1. NH adsorbed on TiN(111), with a full layer of NH in the places of the next N, molecular adsorbate, areal density 1.08 nm⁻²: vdW-DF2 (remark: an idealized termination; a bond of the surface opens) shortest N-Ti bond length between adsorbate and surface 1.74 Å